DFT results

[RPBE//rev-vdW-DF2] the reaction C2H4* → CH2CH* + H* on Ru(0001): activation barrier from the adsorbed reactant = 0.30 eV, energy of the transition state relative to the gas-phase reactant = -0.23 eV
[rev-vdW-DF2] CHCHO* dissociation into HCO* and CH* on Mo(110) (remark: this method missed its lab check): activation barrier from the adsorbed reactant = 0.68 eV